Computed values

| Formula | Space group | System | Method | Remark | Result |
|---|---|---|---|---|---|
| Nb12Al3Sn | Pmmm | neutral Nb vacancy (site 3 of 5), 32-atom cell | DFT-PBEsol | - | DOS near E<sub>F</sub> (about ±0.4 eV) 1.123 states/eV per atom |
| Zr2V3IrGa2 | Imm2 | - | DFT-PBEsol | - | magnetic moment 0.06 μB per atom |
| TiVAl<sub>2</sub> | P4/mmm | (110) surface plane, 9.6 Å film | DFT-r2SCAN | - | E<sub>vac</sub> − E<sub>F</sub> 4.14 eV |
| RbH<sub>2</sub>SeI | Pmma | - | DFT-PBEsol | - | K<sub>0</sub> 7 GPa |
| SrPbSn2O6 | I-42m | - | DFT-HSE06 | - | formation energy -1.86 eV/atom |
| MgRh<sub>4</sub>Zn<sub>2</sub>In | P4/mmm | substitutional Au on the Mg site (Au<sub>Mg</sub>), 1 in 4 | DFT-HSE06 | - | DOS near E<sub>F</sub> (about ±0.4 eV) 0.354 states/eV per atom |
| K<sub>2</sub>VBr<sub>6</sub> | Fm-3m | (111) surface plane, 17.6 Å film | DFT-PBEsol | - | surface energy σ 0.07 J/m2 |
| VNi<sub>2</sub>Ga | P6<sub>3</sub>/mmc | neutral Ga vacancy defect (Va<sub>Ga</sub>), 32-atom cell, from the pure elements | BEEF-vdW | doubtful: it includes the strain energy of another functional's geometry | energy of formation 2.11 eV |
| In<sub>2</sub>Sb<sub>4</sub>Se<sub>4</sub>Te<sub>5</sub> | Cm | 2D slab, 2 layers | MGGAC | - | calculated bandgap energy 0.72 eV |
| CrRh<sub>2</sub> | - | (001) slab, about 11 Å thick | DFT-r2SCAN | doubtful | DOS near E<sub>F</sub> (about ±0.2 eV) 1.025 states/eV per atom; spin polarization around the Fermi energy 33.10 %; maximum site-projected spin moment 3.393 μB |
| Sc<sub>2</sub>Bi<sub>2</sub>Sb<sub>2</sub>Te<sub>9</sub> | Cm | - | rVV10 | - | calculated bandgap energy 0.57 eV |
| RbCaCO<sub>3</sub>F | P-6m2 | - | SevenNet-0 (machine-learned potential) | - | K<sub>0</sub> 48 GPa |
| ScZrIn | P6<sub>3</sub>/mmc | (10-10) surface plane, 13.0 Å film | rev-vdW-DF2 | doubtful: the cells may differ in a second way, such as a distortion that only some of them made, so their differences needn't come from the stated change | DOS near E<sub>F</sub> (about ±0.2 eV) 1.417 states/eV per atom |
| Ba<sub>3</sub>Pd<sub>2</sub>Cu<sub>2</sub> | C2/m | (010) surface plane, 8.7 Å film | DFT-HSE06 | - | calculated bandgap energy 0.00 eV |
| Sc4IrBi2 | I4/mcm | - | DFT-PBEsol | - | frequency of the lowest Γ-point optical mode (negative values denote imaginary frequencies) 59.27 cm-1 |
| LaCe<sub>2</sub>In<sub>2</sub> | Imm2 | - | DFT-r2SCAN | - | magnetic moment 0.38 μB per atom |
| Co<sub>7</sub>Pd<sub>4</sub>Ni<sub>5</sub> | Pmm2 | substitutional Fe on the Ni site (Fe<sub>Ni</sub>) (next to 2 Co, 8 Ni and 2 Pd), 10% Fe | DFT-PBEsol | - | DOS near E<sub>F</sub> (about ±0.4 eV) 1.072 states/eV per atom; spin polarization around the Fermi energy -67.32 %; net μ<sub>spin</sub> per cell 36.19 μB; maximum site-projected spin moment 2.800 μB |
| Ag<sub>2</sub>PdO<sub>2</sub> | C2/m | (110) surface plane, 8.5 Å film | DFT (LDA) | doubtful: it includes the strain energy of another functional's geometry | surface energy σ 1.69 J/m2 |
| Hf<sub>2</sub>TiMoN<sub>2</sub> | Amm2 | (010) surface plane, 7.5 Å film | DFT-PBEsol | - | surface energy σ 2.73 J/m2 |
| Ir<sub>3</sub>Pt | R-3m | - | TM | - | DOS near E<sub>F</sub> (about ±0.2 eV) 1.087 states/eV per atom; average band velocity magnitude at E<sub>F</sub> 5.203 10⁵ m/s |
| ScRh<sub>6</sub>Ga<sub>5</sub> | C2/m | - | DFT-HSE06 | - | DOS near E<sub>F</sub> (about ±0.4 eV) 0.244 states/eV per atom |
| GaAlAs2 | P1 | neutral Al vacancy (site 1 of 3), 24-atom cell | DFT-r2SCAN | - | avg. 1NN radial relaxation around the defect (+ outward, − inward) -0.081 Å; max. displacement of host atoms 0.149 Å |
| MgCd2Hg2Te5 | Imm2 | - | DFT-HSE06 | - | lattice parameter along the a axis 4.636 Å; unit cell dimension b 4.636 Å; c lattice constant 32.59 Å; D<sub>calc</sub> 6.109 g cm⁻³; average nearest-neighbour interatomic distance 2.828 Å; shortest interatomic contact 2.800 Å |
| ZrCoSi | Pnma | Ti substituting for Zr, 1 in 8 | DFT-PBEsol | - | DOS near E<sub>F</sub> (about ±0.4 eV) 0.717 states/eV per atom |